| compound | system | method | remark | result |
|---|---|---|---|---|
| bare α-Al2O3(1-102) | ordered monolayer of the alcohol C18H38O (R-OH → RO* + H*, R = octadecyl, H* on a surface anion), 4.11 molecules per nm², 1 per cell | BEEF-vdW on rev-vdW-DF2 geometries | not checked against measurements | per-molecule reaction energy ΔEr (from the uncoated surface and gaseous reactant, ΔEr < 0 favorable) -2.56 eV |
| bare WC(0001), ending in W | ordered monolayer of the carboxylic acid C5H10O2 (R-COOH → RCOO* + ½ H2, R = butyl), packing density 4.55 molecules/nm², 1 per supercell | r2SCAN+rVV10 on rev-vdW-DF2 geometries | not checked against measurements; a carboxylate has bent over, and binds through its carbon too | per-molecule reaction energy ΔEr (from the uncoated surface and gaseous reactant, ΔEr < 0 favorable) -2.32 eV |
| β-Si3N4(0001) terminated with 6.0 OH nm⁻² and 6.0 NH nm⁻² | ordered monolayer of the silanetriol C12H25F3O3Si (O-H* + R-Si(OH)3 → O-Si(OH)2R* + H2O, R = 12,12,12-trifluorododecyl), packing density 2 molecules/nm², 1 per supercell | optB88-vdW on rev-vdW-DF2 geometries | not checked against measurements; the silanes aren't cross-linked; the uncoated surface has a lower, rebuilt form | per-molecule reaction energy ΔEr (from the uncoated surface and gaseous reactant, ΔEr < 0 favorable) -2.06 eV |
| bare (0001)-oriented cobalt surface | ordered monolayer of the phosphonic acid C7H9O3P (R-PO(OH)2 → RPO3H* + ½ H2, R = benzyl), packing density 3.81 molecules/nm², 2 per supercell | BEEF-vdW on rev-vdW-DF2 geometries | not checked against measurements | per-molecule reaction energy ΔEr (from the uncoated surface and gaseous reactant, ΔEr < 0 favorable) -1.47 eV; φ (uncoated substrate) 5.14 eV |
| bare (111)-oriented nickel surface | ordered monolayer of C6H6O (R-OH → RO* + ½ H2, R = phenyl), packing density 3.85 molecules/nm², 2 per supercell | r2SCAN+rVV10 on rev-vdW-DF2 geometries | not checked against measurements; a ring has leant over, and binds through its carbons | per-molecule reaction energy ΔEr (from the uncoated surface and gaseous reactant, ΔEr < 0 favorable) -1.48 eV |
| bare Pt(111) | ordered monolayer of the carboxylic acid C13H23F3O2 (R-COOH → RCOO* + ½ H2, R = 12,12,12-trifluorododecyl), 5 molecules per nm², 1 per cell | rev-vdW-DF2 | not checked against measurements | per-molecule reaction energy ΔEr (from the uncoated surface and gaseous reactant, ΔEr < 0 favorable) -1.16 eV; areal reaction energy ΔE/A (uncoated surface and gas as reference, ΔE < 0 favorable) -5.8 eV/nm²; φ (uncoated substrate) 5.98 eV |
| clean rutile GeO2(110) slab | ordered monolayer of the carboxylic acid C11H5F17O2 (R-COOH → RCOO* + H*, R = 1H,1H,2H,2H-perfluorodecyl, H* on a surface anion), packing density 2.24 molecules/nm², 2 per supercell | rev-vdW-DF2 | not checked against measurements; sensitive to the slab's thickness | per-molecule reaction energy ΔEr (from the uncoated surface and gaseous reactant, ΔEr < 0 favorable) -2.76 eV; areal reaction energy ΔE/A (uncoated surface and gas as reference, ΔE < 0 favorable) -6.2 eV/nm² |
| unmodified NiAl (110) surface | ordered monolayer of the phosphonic acid C6H7O3P (R-PO(OH)2 → RPO3H* + ½ H2, R = phenyl), packing density 3.46 molecules/nm², 2 per supercell | optB88-vdW on rev-vdW-DF2 geometries | not checked against measurements | per-molecule reaction energy ΔEr (from the uncoated surface and gaseous reactant, ΔEr < 0 favorable) -2.88 eV |
| bare rutile SnO2(110) | ordered monolayer of the sulfonic acid C18H38O3S (R-SO3H → RSO3* + H*, R = octadecyl, H* on a surface anion), 3.11 molecules per nm², 2 per cell | BEEF-vdW on rev-vdW-DF2 geometries | not checked against measurements; sensitive to the slab's thickness | per-molecule reaction energy ΔEr (from the uncoated surface and gaseous reactant, ΔEr < 0 favorable) -3.30 eV |
| bare (111)-oriented rhodium surface | ordered monolayer of the alcohol C10H5F17O (R-OH → RO* + ½ H2, R = 1H,1H,2H,2H-perfluorodecyl), packing density 2.3 molecules/nm², 1 per supercell | BEEF-vdW on rev-vdW-DF2 geometries | not checked against measurements | per-molecule reaction energy ΔEr (from the uncoated surface and gaseous reactant, ΔEr < 0 favorable) -0.67 eV; φ (uncoated substrate) 5.36 eV |
| bare (111)-oriented aluminum surface | ordered monolayer of the thiol C8H18S (R-SH → RS* + ½ H2, R = octyl), packing density 3.63 molecules/nm², 1 per supercell | r2SCAN+rVV10 on rev-vdW-DF2 geometries | not checked against measurements; a thicker slab binds a little more weakly | per-molecule reaction energy ΔEr (from the uncoated surface and gaseous reactant, ΔEr < 0 favorable) -1.82 eV |
| bare (100)-oriented copper surface | ordered monolayer of the phosphonic acid C6H6F9O3P (R-PO(OH)2 → RPO3H* + ½ H2, R = 1H,1H,2H,2H-perfluorohexyl), packing density 2.63 molecules/nm², 1 per supercell | r2SCAN+rVV10 on rev-vdW-DF2 geometries | not checked against measurements | per-molecule reaction energy ΔEr (from the uncoated surface and gaseous reactant, ΔEr < 0 favorable) -2.34 eV; φ (uncoated substrate) 4.67 eV |
| unpassivated (10-10) face of wurtzite ZnO | ordered monolayer of the carboxylic acid C11H5F17O2 (R-COOH → RCOO* + H*, R = 1H,1H,2H,2H-perfluorodecyl, H* on a surface anion), packing density 1.99 molecules/nm², 1 per supercell | BEEF-vdW on rev-vdW-DF2 geometries | not checked against measurements | per-molecule reaction energy ΔEr (from the uncoated surface and gaseous reactant, ΔEr < 0 favorable) -2.91 eV |
| bare (110)-oriented tungsten surface | ordered monolayer of the thiol C18H38S (R-SH → RS* + ½ H2, R = octadecyl), packing density 4.72 molecules/nm², 1 per supercell | BEEF-vdW on rev-vdW-DF2 geometries | not checked against measurements | per-molecule reaction energy ΔEr (from the uncoated surface and gaseous reactant, ΔEr < 0 favorable) -3.26 eV; φ (uncoated substrate) 5.07 eV |
| bare (001)-oriented monoclinic HfO2 surface | ordered monolayer of the carboxylic acid C12H25NO2 (R-COOH → RCOO* + H*, R = 11-aminoundecyl, H* on a surface anion), packing density 3.79 molecules/nm², 1 per supercell | optB88-vdW on rev-vdW-DF2 geometries | not checked against measurements; the surface may rebuild to a lower form; includes a rearrangement of the surface | per-molecule reaction energy ΔEr (from the uncoated surface and gaseous reactant, ΔEr < 0 favorable) -3.85 eV |
| clean rutile TiO2(110) slab | ordered monolayer of the thiol C6H5F9S (R-SH → RS* + H*, R = 1H,1H,2H,2H-perfluorohexyl, H* on a surface anion), packing density 3.49 molecules/nm², 2 per supercell | optB88-vdW on rev-vdW-DF2 geometries | not checked against measurements; sensitive to the slab's thickness; protons moved, so the layer isn't quite the equation's product | per-molecule reaction energy ΔEr (from the uncoated surface and gaseous reactant, ΔEr < 0 favorable) -1.63 eV |
| bare (111)-oriented silver surface | ordered monolayer of the phosphonic acid C8H19O3P (R-PO(OH)2 → RPO3* + H2, R = octyl), packing density 3.47 molecules/nm², 1 per supercell | rev-vdW-DF2 | not checked against measurements | per-molecule reaction energy ΔEr (from the uncoated surface and gaseous reactant, ΔEr < 0 favorable) -0.46 eV; areal reaction energy ΔE/A (uncoated surface and gas as reference, ΔE < 0 favorable) -1.6 eV/nm²; φ (uncoated substrate) 4.76 eV |
| bare (111)-oriented gold surface | ordered monolayer of the phosphonic acid C10H6F17O3P (R-PO(OH)2 → RPO3* + H2, R = 1H,1H,2H,2H-perfluorodecyl), packing density 2.75 molecules/nm², 1 per supercell | rev-vdW-DF2 | not checked against measurements; without the herringbone reconstruction | per-molecule reaction energy ΔEr (from the uncoated surface and gaseous reactant, ΔEr < 0 favorable) 0.51 eV; areal reaction energy ΔE/A (uncoated surface and gas as reference, ΔE < 0 favorable) 1.4 eV/nm²; φ (uncoated substrate) 5.47 eV |
| bare tetragonal SrTiO3(001), TiO2-ended | ordered monolayer of the thiol C6H6S (R-SH → RS* + H*, R = phenyl, H* on a surface anion), packing density 4.95 molecules/nm², 3 per supercell | r2SCAN+rVV10 on rev-vdW-DF2 geometries | not checked against measurements; not every molecule is bonded to the surface; protons moved, so the layer isn't quite the equation's product | per-molecule reaction energy ΔEr (from the uncoated surface and gaseous reactant, ΔEr < 0 favorable) -1.34 eV |
| bare GaN(10-10) | ordered monolayer of the carboxylic acid C8H8O2 (R-COOH → RCOO* + H*, R = benzyl, H* on a surface anion), 2.43 molecules per nm², 2 per cell | optB88-vdW on rev-vdW-DF2 geometries | not checked against measurements | per-molecule reaction energy ΔEr (from the uncoated surface and gaseous reactant, ΔEr < 0 favorable) -4.17 eV |
| bare AlN(10-10) | ordered monolayer of the amine C6H7N (R-NH2 → RNH2*, R = phenyl), 4.32 molecules per nm², 2 per cell | optB88-vdW on rev-vdW-DF2 geometries | not checked against measurements; protons moved, so the layer isn't quite the equation's product | per-molecule reaction energy ΔEr (from the uncoated surface and gaseous reactant, ΔEr < 0 favorable) -3.05 eV |
| bare (0001)-oriented rhenium surface | ordered monolayer of the thiol C4H10S (R-SH → RS* + ½ H2, R = butyl), packing density 4.36 molecules/nm², 2 per supercell | r2SCAN+rVV10 on rev-vdW-DF2 geometries | not checked against measurements | per-molecule reaction energy ΔEr (from the uncoated surface and gaseous reactant, ΔEr < 0 favorable) -2.45 eV; φ (uncoated substrate) 5.17 eV |
| pristine (0001) surface of hexagonal La2O3 | ordered monolayer of the carboxylic acid C13H26O2 (R-COOH → RCOO* + H*, R = dodecyl, H* on a surface anion), packing density 3.74 molecules/nm², 2 per supercell | optB88-vdW on rev-vdW-DF2 geometries | not checked against measurements; includes a rearrangement of the surface | per-molecule reaction energy ΔEr (from the uncoated surface and gaseous reactant, ΔEr < 0 favorable) -3.39 eV |
| bare (111)-oriented iridium surface | ordered monolayer of the carboxylic acid C11H5F17O2 (R-COOH → RCOO* + ½ H2, R = 1H,1H,2H,2H-perfluorodecyl), packing density 2.24 molecules/nm², 1 per supercell | BEEF-vdW on rev-vdW-DF2 geometries | not checked against measurements; a thicker slab probably binds a little more strongly | per-molecule reaction energy ΔEr (from the uncoated surface and gaseous reactant, ΔEr < 0 favorable) -1.12 eV |
| bare (-111)-oriented monoclinic ZrO2 surface | ordered monolayer of the carboxylic acid C12H25NO2 (R-COOH → RCOO* + H*, R = 11-aminoundecyl, H* on a surface anion), packing density 2.25 molecules/nm², 1 per supercell | r2SCAN+rVV10 on rev-vdW-DF2 geometries | not checked against measurements | per-molecule reaction energy ΔEr (from the uncoated surface and gaseous reactant, ΔEr < 0 favorable) -3.52 eV |
| H-passivated Ge(100)-2×1 surface with H–Ge–Ge–H dimers | ordered monolayer of the alkene C13H27N (Ge-H* + R-CH=CH2 → Ge-CH2CH2R*, R = 11-aminoundecyl), packing density 3.13 molecules/nm², 1 per supercell | optB88-vdW on rev-vdW-DF2 geometries | not checked against measurements | per-molecule reaction energy ΔEr (from the uncoated surface and gaseous reactant, ΔEr < 0 favorable) -2.79 eV |
| 4H-SiC(0001) with one OH on every top-layer Si atom | ordered monolayer of the silanetriol C6H8O3Si (O-H* + R-Si(OH)3 → O-Si(OH)2R* + H2O, R = phenyl), packing density 4.07 molecules/nm², 2 per supercell | r2SCAN+rVV10 on rev-vdW-DF2 geometries | not checked against measurements; on the hexagonally stacked one of this polytype's two terraces; the silanes aren't cross-linked | per-molecule reaction energy ΔEr (from the uncoated surface and gaseous reactant, ΔEr < 0 favorable) -0.40 eV |
| bare MgO(100) | ordered monolayer of the thiol C12H26S (R-SH → RS* + H*, R = dodecyl, H* on a surface anion), 4.55 molecules per nm², 2 per cell | r2SCAN+rVV10 on rev-vdW-DF2 geometries | not checked against measurements; protons moved, so the layer isn't quite the equation's product | per-molecule reaction energy ΔEr (from the uncoated surface and gaseous reactant, ΔEr < 0 favorable) -1.59 eV |
| bare (110)-oriented tantalum surface | ordered monolayer of the phosphonic acid C6H6F9O3P (R-PO(OH)2 → RPO3H* + ½ H2, R = 1H,1H,2H,2H-perfluorohexyl), packing density 3.72 molecules/nm², 2 per supercell | BEEF-vdW on rev-vdW-DF2 geometries | not checked against measurements | per-molecule reaction energy ΔEr (from the uncoated surface and gaseous reactant, ΔEr < 0 favorable) -3.16 eV; φ (uncoated substrate) 5.01 eV |
| clean tetragonal W2N(001) with the β-Mo2N structure | ordered monolayer of the thiol C6H6S (R-SH → RS* + ½ H2, R = phenyl), packing density 3.64 molecules/nm², 2 per supercell | rev-vdW-DF2 | not checked against measurements; the uncoated surface has a lower, rebuilt form; a ring has leant over, and binds through its carbons | per-molecule reaction energy ΔEr (from the uncoated surface and gaseous reactant, ΔEr < 0 favorable) -2.72 eV; areal reaction energy ΔE/A (uncoated surface and gas as reference, ΔE < 0 favorable) -9.9 eV/nm² |
| bare (111)-oriented palladium surface | ordered monolayer of the phosphonic acid C10H6F17O3P (R-PO(OH)2 → RPO3H* + ½ H2, R = 1H,1H,2H,2H-perfluorodecyl), packing density 3.05 molecules/nm², 1 per supercell | rev-vdW-DF2 | not checked against measurements; r2SCAN+rVV10's magnetism here may be an artefact | per-molecule reaction energy ΔEr (from the uncoated surface and gaseous reactant, ΔEr < 0 favorable) -1.60 eV; areal reaction energy ΔE/A (uncoated surface and gas as reference, ΔE < 0 favorable) -4.9 eV/nm²; φ (uncoated substrate) 5.57 eV |
| unpassivated (010) face of β-Ga2O3 | ordered monolayer of the carboxylic acid C19H38O2 (R-COOH → RCOO* + H*, R = octadecyl, H* on a surface anion), packing density 2.91 molecules/nm², 2 per supercell | optB88-vdW on rev-vdW-DF2 geometries | not checked against measurements; the uncoated surface has a lower, rebuilt form | per-molecule reaction energy ΔEr (from the uncoated surface and gaseous reactant, ΔEr < 0 favorable) -4.64 eV |